DFT results

N at the Σ7 (321)/[-111] symmetric tilt GB in bcc W, lowest-energy interstitial site, one solute atom per 0.94 nm² | r²SCAN (remark: this method missed its lab check) | segregation energy from an interstitial site in bulk W (negative if bound): -2.30 eV